DFT results

[the study of a defect (r2SCAN+rVV10, against HSE06's band edges)] Ba₃TaAs₃O [Pnma], osmium-on-tantalum substitution: defect formation energy at mid-gap under the most favorable growth conditions = 2.86 eV, E_form (lowest-energy defect site, midgap EF, growth conditions favouring the defect) = 2.86 eV
[the study of a defect (r2SCAN, against HSE06's band edges)] Sc₂Ge₂O₇ [Fd3̄m], phosphorus in an interstitial position: defect formation energy at mid-gap under the most favorable growth conditions = 7.05 eV, midgap interstitial formation energy E_form relative to the elemental phase = 4.69 eV
[the study of a defect (r2SCAN, against HSE06's band edges, with one trapped carrier's self-interaction removed)] MgZrO3 [R3c], Y on Zr's site: defect formation energy at mid-gap under the most favorable growth conditions = 0.17 eV
[the study of a defect (r2SCAN, against HSE06's band edges)] Ag2ZnIn2S5 [Cm], As on S's site: defect formation energy at mid-gap under the most favorable growth conditions = 0.92 eV